First-principles data

SbTaCl₈ (P2, no. 3) | DFT (r2SCAN) | m_e* 2.33 m_0